ωB97M-V/SMD//B3LYP-D4 gives the aqueous cleavage of the Si-O bond of Si(OSiH3)2F-OSiH3 (a cluster model of SiO2) by water (helped by NH4⁺) (plus 3 explicit H2O, etchant conc. 1 M, proceeding associatively) (remark: this method missed its lab check) a reactant complex (RC) electronic energy relative to infinitely separated reactants of -37.7 kJ mol⁻¹, an electronic energy of the first transition state (Si-O bond formation) relative to the separated reactants of -18.6 kJ mol⁻¹, an electronic energy of adduct IM1 with respect to the separated reactants of -28.7 kJ mol⁻¹, a relative electronic energy of TS2 (H transfer, separated reactants as zero) of -13.7 kJ mol⁻¹, a relative electronic energy of the second intermediate (adduct, separated reactants set to zero) of -16.9 kJ mol⁻¹ and an electronic energy change from the separated reactants to transition state 3 (hydrogen transfer) of -8.1 kJ mol⁻¹.
ωB97M-V/SMD//B3LYP-D4 gives Si–N bond cleavage by HF together with H3O⁺ in the silicon nitride cluster model Si(NHSiH3)2(OH)-NHSiH3 in aqueous solution (3 extra explicit H2O, [preassociated etchant] = 1 M, associative mechanism) (remark: this method missed its lab check) a reactant complex (RC) electronic energy relative to infinitely separated reactants of -58.3 kJ mol⁻¹, a TS1 electronic energy relative to infinitely separated reactants (Si-F bond forming, 2 H transfers) of -44.4 kJ mol⁻¹, an electronic energy of adduct IM1 with respect to the separated reactants of -102.2 kJ mol⁻¹, a relative electronic energy of TS2 (H transfer, separated reactants as zero) of -93.1 kJ mol⁻¹, a relative electronic energy of the second intermediate (adduct, separated reactants set to zero) of -114.9 kJ mol⁻¹ and an electronic energy of the third saddle point (Si-N breaking) relative to the separated-reactant limit of -90.4 kJ mol⁻¹.
ωB97M-V/SMD//B3LYP-D4 predicts that the aqueous cleavage of the Si-O bond of C8H24O4Si4 (SMILES C[Si]1(C)O[Si](C)(C)O[Si:1](C)(C)[O:2][Si](C)(C)O1, between its mapped atoms) by acid hydrolysis with H3O⁺ (plus 3 explicit H2O, etchant conc. 1 M, proceeding associatively) (remark: this method missed its lab check; probably too high, as the hydronium must stay beside the bond) has a reactant complex (RC) electronic energy relative to infinitely separated reactants of -55.8 kJ mol⁻¹, an electronic energy of INT (adduct) relative to infinitely separated reactants of 12.2 kJ mol⁻¹, an electronic energy of the second transition state (Si–O bond breaking with hydrogen transfer) with respect to the isolated reactants of 16.9 kJ mol⁻¹ and an electronic energy of the exit-channel complex relative to the separated-reactant asymptote of -30.3 kJ mol⁻¹.
ωB97M-V/SMD//B3LYP-D4 gives F⁻-induced Si–O scission of Si(NHSiH3)2(OH)-OSiH3 (SiON cluster model) in water (plus 3 explicit H2O, etchant conc. 1 M, proceeding associatively) (remark: this method missed its lab check) a reactant complex (RC) electronic energy relative to infinitely separated reactants of -52.0 kJ mol⁻¹, an electronic energy of the first transition state (Si-F bond formation) relative to the separated reactants of -31.1 kJ mol⁻¹, an electronic energy of INT (adduct) relative to infinitely separated reactants of -70.1 kJ mol⁻¹, a ΔE(TS2, Si–O cleavage) relative to separated reactants of -6.5 kJ mol⁻¹ and an electronic energy of the exit-channel complex relative to the separated-reactant asymptote of -28.2 kJ mol⁻¹.
ωB97M-V/SMD//B3LYP-D4 predicts that the HF-induced splitting of the Si–N bond in a water-solvated silicon nitride cluster (Si(NH2)(OH)2-N(SiH3)2) (plus 3 explicit H2O, etchant conc. 1 M, proceeding associatively) (remark: this method missed its lab check) has a reactant complex (RC) electronic energy relative to infinitely separated reactants of -63.2 kJ mol⁻¹, an electronic energy of the first transition state (Si-F bond formation) relative to the separated reactants of -49.2 kJ mol⁻¹, an electronic energy of adduct IM1 with respect to the separated reactants of -102.0 kJ mol⁻¹, a relative electronic energy of TS2 (H transfer, separated reactants as zero) of -32.2 kJ mol⁻¹, a relative electronic energy of the second intermediate (adduct, separated reactants set to zero) of -32.3 kJ mol⁻¹ and an E(TS3) − E(separated reactants) for the step with 2 H transfers of -22.7 kJ mol⁻¹.
ωB97M-V/SMD//B3LYP-D4 gives Si–O bond cleavage by aqueous HF2⁻ in the low-k organosilicate cluster model Si(OSiH3)(CH3)2-OSiH3 (plus 3 explicit H2O, etchant conc. 1 M, proceeding associatively) (remark: this method missed its lab check) a reactant complex (RC) electronic energy relative to infinitely separated reactants of -31.0 kJ mol⁻¹, an electronic energy of the first transition state (Si-F bond formation) relative to the separated reactants of 9.8 kJ mol⁻¹, an electronic energy of INT (adduct) relative to infinitely separated reactants of -5.7 kJ mol⁻¹, an electronic energy of the second transition state (Si–O bond breaking with hydrogen transfer) with respect to the isolated reactants of 0.7 kJ mol⁻¹ and an electronic energy of the exit-channel complex relative to the separated-reactant asymptote of -34.8 kJ mol⁻¹.
ωB97M-V/SMD//B3LYP-D4 predicts that the aqueous cleavage of the Si-O bond of Si(OH)3-OSO2OH (a cluster model of SiO2 in sulfuric acid) by water (helped by H3PO4) (plus 3 explicit H2O, etchant conc. 1 M, proceeding associatively) (remark: this method missed its lab check) has a reactant complex (RC) electronic energy relative to infinitely separated reactants of -101.1 kJ mol⁻¹, an electronic energy of the first transition state (Si-O bond formation) relative to the separated reactants of -68.2 kJ mol⁻¹, an electronic energy of INT (adduct) relative to infinitely separated reactants of -89.0 kJ mol⁻¹, an electronic energy of the second transition state (Si–O bond breaking with hydrogen transfer) with respect to the isolated reactants of -65.9 kJ mol⁻¹ and an electronic energy of the exit-channel complex relative to the separated-reactant asymptote of -104.4 kJ mol⁻¹.
ωB97M-V/SMD//B3LYP-D4 gives the wet-etch reaction in which aqueous OH⁻ breaks the Si-Si bond of silicon modeled as a Si(OH)3-SiH3 cluster (no further explicit waters, etchant at 1 mol/L, associative path) (remark: this method missed its lab check; with so few waters the separated reactants lie too high, so the etchant seems too reactive) a reactant complex (RC) electronic energy relative to infinitely separated reactants of -90.7 kJ mol⁻¹, an electronic energy of the first transition state (Si-O bond formation) relative to the separated reactants of -42.9 kJ mol⁻¹, an electronic energy of adduct IM1 with respect to the separated reactants of -85.5 kJ mol⁻¹, an Eel(TS2, Si–Si breaking) − Eel(separated reactants) of -82.3 kJ mol⁻¹, a ΔE_elec of INT2 (bond broken, new group on the center) vs. separated reactants of -108.6 kJ mol⁻¹ and an electronic energy change from the separated reactants to transition state 3 (hydrogen transfer) of -88.9 kJ mol⁻¹.
ωB97M-V/SMD//B3LYP-D4 predicts that the aqueous oxidation of the Si-Si bond of Si(SiH3)F2-SiH3 (a cluster model of silicon) by peracetic acid with HF (3 further explicit waters, etchant at 1 mol/L, its parts already together, multistep oxidation) (remark: this method missed its lab check) has a reactant complex (RC) electronic energy relative to infinitely separated reactants of -33.3 kJ mol⁻¹, an Eel(TS1) − Eel(separated reactants) for Si–O bond formation with H transfer of -19.0 kJ mol⁻¹, an electronic energy of INT (adduct) relative to infinitely separated reactants of -27.2 kJ mol⁻¹, an electronic energy of the second transition state relative to the separated reactants (Si-O forms, Si-Si breaks, O-O breaks and H transfer) of 1.9 kJ/mol and an electronic energy of the exit-channel complex relative to the separated-reactant asymptote of -613.9 kJ mol⁻¹.
ωB97M-V/SMD//B3LYP-D4 predicts that aq. H2O2 oxidation of InCl2(H2O)-AsH2 (In-As bond, InAs cluster model) (with 3 extra water molecules treated explicitly, 1 mol L⁻¹ etchant, oxidation via a multistep mechanism) (remark: this method missed its lab check; includes the metal's uptake of water; the metal may hold too few waters) has a reactant complex (RC) electronic energy relative to infinitely separated reactants of -47.4 kJ mol⁻¹, an electronic energy of the intermediate relative to the separated reactants (with the bond whole and no new group other than water on the metal after the oxidant has split) of -323.1 kJ/mol and an electronic energy of the exit-channel complex relative to the separated-reactant asymptote of -320.8 kJ mol⁻¹.
ωB97M-V/SMD//B3LYP-D4 gives the Y-O bond-breaking reaction in aqueous etching of Y silicate by the F⁻ ion (cluster model Y(OH)2(H2O)-OSi(OH)3) (1 M etchant, 3 more waters treated explicitly, bond from the metal to the incoming group forms first) (remark: this method missed its lab check; includes the metal's uptake of water; the metal may hold too few waters; forms with a further bridge, which can be much lower, were left out) a reactant complex (RC) electronic energy relative to infinitely separated reactants of -125.1 kJ mol⁻¹, an electronic energy of the first transition state (Y-F bond formation) relative to the separated reactants of -106.0 kJ mol⁻¹, a ΔEel(INT1, bond intact, new non-aqua ligand on the metal) vs. separated reactants of -140.6 kJ mol⁻¹, a TS2 electronic energy (2 × H transfer, vs. free reactants) of -100.9 kJ mol⁻¹, an electronic energy ΔE of intermediate 2 measured from the isolated reactants, with the bond retained and a new non-aqua ligand on the metal of -118.1 kJ mol⁻¹ and an electronic energy of the exit-channel complex relative to the separated-reactant asymptote of -102.1 kJ mol⁻¹.
ωB97M-V/SMD//B3LYP-D4 gives the aqueous cleavage of the Hf-N bond of Hf(NH2)3-NHHf(NH2)3 (a cluster model of a nitrogen-rich nitride of Hf) by water (neat H₂O, hydrolytic route, 3 added explicit H₂O) (remark: this method missed its lab check; includes the metal's uptake of water; the metal may hold too few waters; forms with a further bridge, which can be much lower, were left out) a reactant complex (RC) electronic energy relative to infinitely separated reactants of -502.9 kJ mol⁻¹, a ΔE_elec(TS, Hf–N cleavage) vs. separated reactants of -448.5 kJ mol⁻¹ and an electronic energy of the exit-channel complex relative to the separated-reactant asymptote of -458.7 kJ mol⁻¹.
ωB97M-V/SMD//B3LYP-D4 predicts that the aqueous cleavage of the Si-Si bond of SiH2(SiH3)-SiH3 (a cluster model of silicon) by water (helped by F⁻) (3 further explicit waters, etchant at 1 mol/L, direct path with no adduct) (remark: this method missed its lab check) has a reactant complex (RC) electronic energy relative to infinitely separated reactants of -22.5 kJ mol⁻¹, an intermediate's electronic energy (after bond scission and attachment of a new group to the center) referenced to the reactants at infinite separation of 47.0 kJ mol⁻¹, a relative electronic energy of TS2 (H transfer, separated reactants as zero) of 62.7 kJ mol⁻¹ and an electronic energy of the exit-channel complex relative to the separated-reactant asymptote of -91.5 kJ mol⁻¹.
ωB97M-V/SMD//B3LYP-D4 gives the aqueous cleavage of the Si-C bond of Si(OH)3-CH2OH (a cluster model of a low-k film, as made or after a plasma) by HF2⁻ (plus 3 explicit H2O, etchant conc. 1 M, proceeding associatively) (remark: this method missed its lab check) a reactant complex (RC) electronic energy relative to infinitely separated reactants of -57.0 kJ mol⁻¹, an electronic energy of the first transition state (Si-F bond formation) relative to the separated reactants of -28.8 kJ mol⁻¹, an electronic energy of INT (adduct) relative to infinitely separated reactants of -49.4 kJ mol⁻¹, an electronic energy of the second transition state (Si–C bond breaking with hydrogen transfer) with respect to the isolated reactants of 79.6 kJ mol⁻¹ and an electronic energy of the exit-channel complex relative to the separated-reactant asymptote of -186.9 kJ mol⁻¹.
ωB97M-V/SMD//B3LYP-D4 predicts that the aqueous cleavage of the Si-O bond of Si(OSi(OH)3)F2-OSi(OH)3 (a cluster model of SiO2) by HF with H3O⁺ (3 extra explicit H2O, [preassociated etchant] = 1 M, associative mechanism) (remark: this method missed its lab check) has a reactant complex (RC) electronic energy relative to infinitely separated reactants of -56.6 kJ mol⁻¹, an Eel(TS1) − Eel(separated reactants) for Si–F bond formation with H transfer of -34.5 kJ mol⁻¹, an electronic energy of adduct IM1 with respect to the separated reactants of -57.1 kJ mol⁻¹, a relative electronic energy of TS2 (H transfer, separated reactants as zero) of -36.3 kJ mol⁻¹, a relative electronic energy of the second intermediate (adduct, separated reactants set to zero) of -42.2 kJ mol⁻¹ and an electronic energy of the third saddle point (Si-O breaking) relative to the separated-reactant limit of -41.0 kJ mol⁻¹.
ωB97M-V/SMD//B3LYP-D4 gives the aqueous cleavage of the Si-Ge bond of SiH2(GeH3)-GeH3 (a cluster model of SiGe) by HF with H3O⁺ (3 further explicit waters, etchant at 1 mol/L, its parts already together, direct path with no adduct) (remark: this method missed its lab check) a reactant complex (RC) electronic energy relative to infinitely separated reactants of -24.2 kJ mol⁻¹, an electronic energy of the transition state relative to the separated reactants (Si-F forms, Si-Ge breaks and 3 H transfers) of 59.8 kJ/mol and an electronic energy of the exit-channel complex relative to the separated-reactant asymptote of -90.4 kJ mol⁻¹.
ωB97M-V/SMD//B3LYP-D4 predicts that aqueous Si–N bond cleavage by HF2⁻ at a SiH-NH corner site of the Si4(NH)6 cage model of silicon nitride (other corners H-terminated) (plus 3 explicit H2O, etchant conc. 1 M, proceeding associatively) (remark: this method missed its lab check) has a reactant complex (RC) electronic energy relative to infinitely separated reactants of -40.9 kJ mol⁻¹, an electronic energy of the first transition state (Si-F bond formation) relative to the separated reactants of -36.0 kJ mol⁻¹, an electronic energy of INT (adduct) relative to infinitely separated reactants of -101.2 kJ mol⁻¹, a ΔE(TS2, Si–N cleavage) relative to separated reactants of -102.3 kJ mol⁻¹ and an electronic energy of the exit-channel complex relative to the separated-reactant asymptote of -146.5 kJ mol⁻¹.
ωB97M-V/SMD//B3LYP-D4 gives the Si–N bond-breaking reaction of Si(NH2)2(OH)-NHSiH3 (a cluster representing silicon nitride) with HF and H3PO4 in water (3 extra explicit H2O, [preassociated etchant] = 1 M, associative mechanism) (remark: this method missed its lab check) a reactant complex (RC) electronic energy relative to infinitely separated reactants of -71.8 kJ mol⁻¹, an electronic energy of adduct IM1 with respect to the separated reactants of -171.4 kJ mol⁻¹, an electronic energy of the second transition state (formation of the Si–O bond) with respect to the isolated reactants of -135.8 kJ mol⁻¹, a relative electronic energy of the second intermediate (adduct, separated reactants set to zero) of -162.5 kJ mol⁻¹, an E(TS3) − E(separated reactants) for the step with 2 H transfers of -150.0 kJ mol⁻¹ and an IM3 adduct electronic energy (vs. free reactants) of -200.9 kJ mol⁻¹.
ωB97M-V/SMD//B3LYP-D4 gives the aqueous cleavage of the Si-O bond of Si(CH3)-O at a corner of the cage Si4O6, whose other corners bear H (a cluster model of a low-k organosilicate) by water (3 further explicit waters, in pure water, direct path with no adduct) (remark: this method missed its lab check) a reactant complex (RC) electronic energy relative to infinitely separated reactants of -23.8 kJ mol⁻¹, an electronic energy of the transition state relative to the separated reactants (Si-O forms, Si-O breaks and 4 H transfers) of 36.6 kJ/mol and an electronic energy of the exit-channel complex relative to the separated-reactant asymptote of -89.1 kJ mol⁻¹.
ωB97M-V/SMD//B3LYP-D4 gives the aqueous cleavage of the Si-Si bond of Si(SiH3)F2-SiH3 (a cluster model of silicon) by acid hydrolysis with H3O⁺ (3 further explicit waters, etchant at 1 mol/L, direct path with no adduct) (remark: this method missed its lab check; probably too high, as the hydronium must stay beside the bond) a reactant complex (RC) electronic energy relative to infinitely separated reactants of -26.1 kJ mol⁻¹, an electronic energy of the transition state relative to the separated reactants (Si-O forms, Si-Si breaks and H transfer) of 95.1 kJ/mol and an electronic energy of the exit-channel complex relative to the separated-reactant asymptote of -130.5 kJ mol⁻¹.
ωB97M-V/SMD//B3LYP-D4 predicts that the aqueous reaction of H3PO4 with Ge(OH)3-NH2 (a model cluster for the oxidised surface of germanium nitride) that breaks the Ge–N bond (plus 3 explicit H2O, etchant conc. 1 M, proceeding associatively) (remark: this method missed its lab check) has a reactant complex (RC) electronic energy relative to infinitely separated reactants of -77.4 kJ mol⁻¹, an electronic energy of the first transition state (Ge-O bond formation) relative to the separated reactants of -74.8 kJ mol⁻¹, an electronic energy of INT (adduct) relative to infinitely separated reactants of -115.7 kJ mol⁻¹, a ΔE(TS2, Ge–N cleavage) relative to separated reactants of -63.8 kJ mol⁻¹ and an electronic energy of the exit-channel complex relative to the separated-reactant asymptote of -117.0 kJ mol⁻¹.
ωB97M-V/SMD//B3LYP-D4 gives the Si(GeH3)(SiH3)2-H + CH3CO3H reaction in water (Si-H bond oxidation, SiGe cluster model) (microsolvated by 3 additional waters, 1 mol/L etchant, concerted oxidation) (remark: this method missed its lab check) a reactant complex (RC) electronic energy relative to infinitely separated reactants of -32.4 kJ mol⁻¹ and an electronic energy of the exit-channel complex relative to the separated-reactant asymptote of -446.7 kJ mol⁻¹.
ωB97M-V/SMD//B3LYP-D4 predicts that the wet-etch step in which HF in water breaks the Ge-Si bond of the SiGe cluster model GeH(GeH3)2-SiH3 (adduct-free direct pathway, 1 M etchant, 3 added explicit waters) (remark: this method missed its lab check) has a reactant complex (RC) electronic energy relative to infinitely separated reactants of -23.6 kJ mol⁻¹, an electronic energy of the transition state relative to the separated reactants (Ge-F forms, Ge-Si breaks and H transfer) of 156.3 kJ/mol and an electronic energy of the exit-channel complex relative to the separated-reactant asymptote of -21.5 kJ mol⁻¹.
ωB97M-V/SMD//B3LYP-D4 gives the hydrolysis of the Si–H bond of Si(OH)F2-H in water (3 additional explicit water molecules, pure water, associative mechanism) (remark: this method missed its lab check) a reactant complex (RC) electronic energy relative to infinitely separated reactants of -29.9 kJ mol⁻¹, an electronic energy of the first transition state (Si-O bond formation) relative to the separated reactants of -25.9 kJ mol⁻¹, an electronic energy of INT (adduct) relative to infinitely separated reactants of -34.8 kJ mol⁻¹, an electronic energy of the second transition state relative to the separated reactants (Si-H breaks and 3 H transfers) of 40.9 kJ/mol and an electronic energy of the exit-channel complex relative to the separated-reactant asymptote of -97.5 kJ mol⁻¹.